First-principles data

Within ωB97M-V/SMD//B3LYP-D4 with no outer waters, the water-solvated [Au(C₂H₈N₂)(OH)] complex (linear, singlet, ligand bound by 1 amine N; ligand, in any protonation state: ethylenediamine) is found to have a Wiberg bond index (WBI) for Au–N(amine) of 0.40 and an Au-OH bond order (Wiberg) of 0.42.